{"formula": "AgIn5", "sg": "Cmmm", "case": "+1.6% biaxial strain in the (100) plane, other dimensions held", "xc": "DFT-r2SCAN", "mean NN distance [Å]": 3.216, "d_min(Ag–first shell) [Å]": 3.204, "distance from silver to the furthest atom in its first coordination sphere [Å]": 3.259}
{"formula": "Be2HgZnTeSe3", "sg": "No. 8", "case": "biaxially strained by +1.6% in the (001) plane, cell otherwise fixed", "xc": "DFT-r2SCAN", "mean NN distance [Å]": 2.417, "d_min(Be–first shell) [Å]": 2.275, "distance from beryllium to the furthest atom in its first coordination sphere [Å]": 2.525}
{"formula": "SnGe3Se3Te", "sg": "Pm", "case": "+2.25% shear strain between [010] and [100]", "xc": "r2SCAN+rVV10", "mean NN distance [Å]": 2.619, "d_min(Sn–first shell) [Å]": 2.783, "distance from tin to the furthest atom in its first coordination sphere [Å]": 2.914}
{"formula": "LaY5Sb6", "sg": "No. 12", "case": "+1.5% shear, axes [100] and [010]", "xc": "DFT-r2SCAN", "mean NN distance [Å]": 3.098, "d_min(Sb–first shell) [Å]": 3.078, "distance from antimony to the furthest atom in its first coordination sphere [Å]": 3.216}